Computed values

Nb vacancy on Al-terminated D022 Al3Nb(110), ideal cut, lowest-energy termination / r²SCAN + transition-state theory with r²SCAN vibrations (remark: this method missed its lab check on pure metals' adatoms; a lower path may exist; may include the magnetism of the slab's underside; uses lower magnetic states in which it wasn't relaxed; an unusually large prefactor, for which the harmonic approximation is untested) / log10 of the defect diffusion coefficient in cm²/s at 300 °C perpendicular to [-110] -38.7 / log10(δD_s / cm³ s⁻¹) at 100 °C across [-110], stoichiometric crystal -97.1 / log10(δD_s / cm³ s⁻¹) at 300 °C across [-110], stoichiometric crystal -64.8 / log10(δD_s / cm³ s⁻¹) at 400 °C across [-110], stoichiometric crystal -55.9
reaction Si3H8* → SiH3SiH2* + SiH3* on Si-terminated C54-TiSi2(111) precovered with 8.8 Si per nm², 1.36 nm² cell / rev-vdW-DF2 (remark: this method missed its lab check on clean surfaces' barriers) / reaction barrier measured from the adsorbed reactant 0.88 eV / E_TS − E(separately adsorbed products) 1.76 eV / E_TS relative to the gas-phase reactant 0.37 eV
Ir(111), with a quarter layer of O in fcc hollows (2×2), B atom (in B2H4; bonded to 2 H and B, and to O and Ir of the surface) of reacted B2H6 (split into B2H4 (on Ir and O) and 2 × H (on Ir)), coverage 0.98 per nm² / r²SCAN on r²SCAN+rVV10 geometries (remark: other products may be lower) / initial-state Bader charge of B (no core hole) 1.68 e / Bader charge of B with the core hole (hole charge included) 0.62 e / Bader electrons gained by the adsorbate upon core-hole creation (overestimates the charge transfer) 1.27
gas-phase electron-impact dissociative ionization GeF2(OH) + e⁻ → F⁺ + GeF(OH) + 2e⁻ / ωB97M-V//ωB97X-D3(BJ) (remark: not checked against measurements) / 0 K thermochemical threshold energy 20.29 eV
freestanding (112)-oriented tetragonal Hf0.5Zr0.5O2 (P42/nmc) thin film with a thickness of 8 cation layers, indexed on a 3.6 × 3.6 × 5.2 Å cell, Hf and Zr in alternate planes, with 1 × (3 O replaced by 2 N) on each face per 37 Å² cell / HSE06 on r²SCAN+rVV10 geometries (remark: not checked against measurements; it may have no barrier to the lower form; rough, as the bare film leaves this phase; only metastable) / substitution energy relative to the bare film per 3 O replaced with 2 N, with NH3 as reactant and H2O as product (negative if favourable) 4.385 eV
monoclinic HfO2 in P21/c, no. 14, baddeleyite structure, axes a < b < c, β = 100°, in shear on (110) along [00-1], other stresses relaxed / r²SCAN (remark: this method missed its lab check) / theoretical strength in shear τ_th (first local maximum of the Cauchy stress) 8.65 GPa / τ_ideal/G 0.094
SiCl3N(C(CH3)(NCH3))(CH3) adsorbed on Ni/Si-terminated NiSi(111) / rev-vdW-DF2 (remark: a lower, chelated state may have been missed) / ΔZPE_ads 0.02 eV / Bader charge on the adsorbate (net) -1.35 e / ΔWF on adsorption, 1.54 nm² per adsorbate -0.44 eV / highest-frequency harmonic mode of the adsorbate 3067 cm^-1
single N-for-O substitution in amorphous-phase InGaZnO4, at an O site originally bonded to Zn at 1.97 Å, Ga at 2.01 Å, In at 2.11 Å, In at 2.54 Å / HSE06 (relaxed in HSE06) (remark: a learned potential made the glass; not checked against measurements, and a related check on crystals missed; one site in one model) / donor ionization energy (+/0) 0.99 eV / (0/-) defect level below the bottom of the conduction band 0.78 eV / (+/-) defect level above the top of the valence band 1.63 eV / (+/0) defect level above the top of the valence band 1.52 eV / acceptor ionization energy (0/-) 1.73 eV
2H-MoS2 in P63/mmc, Rh on Mo's site / r²SCAN+rVV10 with HSE06 band edges (remark: a charge may not be stable; a lower state may be missing) / lowest stable defect charge state -2 e
the reaction CH3N(CH3)CH2CHN(CH3)CH3* → CH3N(CH3)CHCHN(CH3)CH3* + H* on Co(0001) / optB88-vdW//rev-vdW-DF2 (remark: the same calculation in rev-vdW-DF2 missed its lab check) / reaction barrier measured from the adsorbed reactant 0.57 eV
the second intermediate in the aqueous cleavage of the Si-O bond of Si(OH)2F-OSi(OH)3 (a cluster model of SiO2) by two HF, 3 further explicit waters, etchant at 1 mol/L, its parts already together, associative path; at this point: adduct / B3LYP-D4/C-PCM / distance between the central Si and the leaving O 1.926 Å
Cl-covered Ge(111) with one adatom bound to each topmost Ge, etch step (*Ge)3GeCl + NH3(g) → (*Ge)3Ge(NH2) + HCl(g) (NH3 replacing Cl), 1.25 nm² cell / HSE06-D3(BJ)//r²SCAN+rVV10 with a ωB97M-V cluster correction (remark: not checked against measurements; other bonds change too) / reaction energy from separated reactants to separated products 0.58 eV / energy of the adsorbed products relative to the separated reactants 0.36 eV / desorption energy E_des of the volatile product 0.22 eV
gaseous APTES, name: (3-aminopropyl)triethoxysilane / r²SCAN-D4//ωB97X-D3(BJ) / adiabatic IP 7.51 eV
diamond cubic Si, lithium in an interstitial position paired with indium at a substitutional site, charge 0, atom: Si with 3 Si at 2.32 to 2.33 Å and 1 In at 2.46 Å, 2.5 Å from the defect / HSE06 ΔSCF on r²SCAN geometries (remark: such values missed their lab check; one k-point can split like atoms by about 0.3 eV; the frozen core may make Si's shifts 10 to 20% too large) / E_B(Si 2p) − E_B(Si 2p, perfect crystal) -0.46 eV
an extra Zn atom in amorphous Al3O3N, charge +1, Fermi level at mid-gap, mean over cells' lowest sites / HSE06 on r²SCAN geometries (remark: not checked against measurements; a learned potential made the glass; the glass settled further in some cells) / E_sol vs. isolated Zn atom 0.88 eV
aqueous reaction of the H2F3⁻ ion with B(OH)2-OSi(OH)3 (a model cluster for borosilicate glass) that breaks the B–O bond, 3 further explicit waters, etchant at 1 mol/L, associative path / ωB97M-V/SMD//B3LYP-D4 (remark: this method missed its lab check) / reactant complex (RC) electronic energy relative to infinitely separated reactants -61.6 kJ/mol / ΔE_el(separated reactants → TS1, B–F formation + H transfer) -38.2 kJ/mol / electronic energy of formation of the first intermediate (adduct) from the isolated reactants -74.6 kJ/mol / second-step (H transfer) transition-state electronic energy relative to the reactants at infinite separation -55.7 kJ/mol / ΔE_el(separated reactants → adduct IM2) -59.4 kJ/mol / electronic energy of the boron–oxygen bond cleavage transition state (TS3) referenced to the infinitely separated reactants -55.2 kJ/mol
AuCu3-type YIn3, r2SCAN structure / HSE06 + Boltzmann transport with a constant relaxation time (remark: the same calculation in r2SCAN missed its lab check on Hall coefficients for a constant mean free path) / ordinary R_H (295 K, B → 0) -3.52 ×10⁻¹⁰ m³/C
gas-to-solid reaction forming one IrAl(s) from IrF6(g) and 8 Al(CH3)2Cl(g), with 4 Al(CH3)Cl2(g), 3 Al(CH3)F2(g) and 9 CH3(g) as by-products / r²SCAN+rVV10//rev-vdW-DF2 (remark: this method missed its lab check, putting depositions too far uphill) / ZPE-uncorrected reaction energy (electronic energies only) -0.89 eV / Gibbs free energy of reaction at 200 °C and 1 bar partial pressure of each gas -6.17 eV / Gibbs free energy of reaction at 300 °C and 1 bar partial pressure of each gas -7.10 eV / Gibbs free energy of reaction at 400 °C and 1 bar partial pressure of each gas -8.02 eV
α-Al2O3 in R-3c, no. 167, migration of the sulfur interstitial, path: the lowest for long-range travel, charge +2 / GGA-PBEsol (remark: a rival form or path lies close; not checked against measurements) / lowest eigenvalue of the saddle-point elastic dipole tensor relative to the orientation-averaged ground state (positive for lattice expansion) -8.8 eV / ΔP_2 (ΔP_1 ≤ ΔP_2 ≤ ΔP_3), principal values of the saddle-point elastic dipole minus the orientation-averaged ground-state dipole, positive = expansive -0.8 eV / max. principal value of the migration dipole tensor, transition state minus orientational average of the ground state (> 0 for expansion) 22.3 eV
fcc Cu(111) / 7 atomic planes of N-terminated rock-salt TiN(111) / hcp Ru(0001) junction, listed from the bottom up, matched at 13:9:12 surface cells, strained by up to 2.5%, each crystal's close-packed rows turned from the last one's by 14° then 30° / r²SCAN + Landauer transport (remark: this method missed its lab check on sharp joins of pure metals; an idealized interface) / specific resistance 3.05 fΩ m² / ⟨R⟩ for electrons impinging from the bottom Cu lead 76.3 % / mean electron reflectivity seen from the upper Ru 84.8 % / ballistic Landauer conductance per unit area 0.2641 ×10¹⁵ S/m²
4H-SiC, beryllium substitutional on carbon, on the quasi-cubic site of C, net spin 2 μB at charge +2 and 3 μB at charge +1, in a metastable form at charge +2 / r²SCAN (remark: it has rearranged away from the named sites; one charge is never the lowest (negative U); one vibration describes it poorly; the carrier changes its orbital on the way; such barriers missed their lab check, and real ones can be far lower) / classical barrier for hole capture at charge state +1 (configuration-coordinate diagram) 0.28 eV / Marcus barrier height for hole trapping at the defect with charge +1 0.08 eV
Sb substituting for Si at the coincidence interface of tetragonal WSi2(110) with Si-terminated 3C-SiC(111), one solute atom per 0.71 nm², matched at 4:9 surface cells, rotated by 0.2°, SiC strained by -1.7% and -2.5% / r²SCAN (remark: not checked against measurements; an idealized interface, with no sites tried inside the SiC) / ΔE_FS of a substitutional solute, bulk WSi2 site to WSi2 fracture surface (negative if bound) -3.10 eV
the aqueous cleavage of the Ge-O bond of Ge(OH)3-OGeH3 (a cluster model of GeO2) by H2O2 (keeping its O-O bond), 3 further explicit waters, etchant at 1 mol/L, associative path / ωB97M-V/SMD//B3LYP-D4 (remark: this method missed its lab check) / G(product complex) − G(separated reactants) at 25 °C 39.6 kJ/mol
rutile MgF2 in P42/mnm, P on Mg's site / HSE / shortest P–F separation, defect charge +3 1.61 Å / Δr(P) from the lattice site, q = +3 0.00 Å / shortest P–F separation, defect charge +1 1.68 Å / Δr(P) from the lattice site, q = +1 0.04 Å / shortest P–F separation, defect charge 0 1.98 Å / Δr(P) from the lattice site, q = 0 0.01 Å
Al + As system (two neutral atoms in free space), lowest electronic state found, spin-unrestricted / scalar-relativistic CCSD(T) (remark: unlike r2SCAN's) / N↑ − N↓ at 0.3 Å separation 0.00 / N↑ − N↓ at 0.35 Å separation 0.00
amorphous In-Ga-Zn oxide (In:Ga:Zn = 1:3:2), O atom (bonded to 2 In and 2 Ga at 1.84 to 2.61 Å), defect-free, quenched sample 1 / r²SCAN with semicore states (remark: such values missed their lab check; a learned potential made the glass) / ¹⁷O QCC (C_Q) 5.50 MHz
Sn(OH)3-NHSn(OH)3 + HF2⁻ reaction in water (Sn–N cleavage, cluster model of an oxidized Sn nitride surface), 3 further explicit waters, etchant at 1 mol/L, a path on which the metal first binds the new group / ωB97M-V/SMD//B3LYP-D4 (remark: this method missed its lab check; includes the metal's uptake of water; the metal may hold too few waters; forms with a further bridge, which can be much lower, were left out) / ΔE_el(separated reactants → product complex) -231.8 kJ/mol
clean Si(001)-(2×1) with one Sn substituted at the closest like top-layer site that is not bonded to the reaction site, reaction SiH2Cl2(g) → SiHCl2* + H* (dissociative adsorption) at the two atoms of one dimer (bare Si and bare Si), 2.36 nm² cell / HSE06-D3(BJ)//r²SCAN+rVV10 (remark: not checked against measurements) / E_ads of the unreacted molecule (negative = bound) -0.68 eV / reaction energy from separated reactants to product -2.48 eV
amorphous indium gallium zinc oxide with an atomic ratio of In:Ga:Zn = 10:1:1, In atom (bonded to 5 O; 3.30 Å from the defect) at interstitial H (charge +1; as a hydroxyl; nearest metals In at 2.6 Å, In at 2.7 Å, In at 2.7 Å, Ga at 2.9 Å and In at 3.0 Å) / HSE06 on r²SCAN geometries (remark: such values missed their lab check, which had only other elements; a learned potential made the glass) / QCC C_Q for In-115 -110 MHz
polar orthorhombic Hf0.5Zr0.5O2 (space group 29) with cation-site Ga at 18.8% and compensating O vacancies on 4.69% of the O sublattice, stress-free, one quasi-random Hf13Zr13Ga6O61 cell, uniform polarization reversal with oxygen crossing the cation planes, through Pbcm / GGA-PBEsol (remark: the same calculation in r2SCAN+rVV10 missed its lab check; real films switch at far lower fields) / intrinsic E_c from the steepest slope of the path (forward) 15.5 MV/cm / homogeneous-switching coercive field from the path's steepest slope, backward 17.7 MV/cm
crystalline ZnF2 in P42/mnm, etch reaction ZnF2(s) + 2 CO(g) → ZnF2(CO)2(g) / ωB97M-V//r²SCAN+rVV10 (remark: only r2SCAN+rVV10 has a lab check's verdict) / ΔE_overall per atom removed 2.37 eV
gas-phase reaction SiCl2I2 → SiCl2 + I2 / rev-vdW-DF2//PBE0-D3(BJ) (remark: the same calculation in ωB97M-V missed its lab check on main-group barriers) / ΔH‡(298 K), single step 256.7 kJ/mol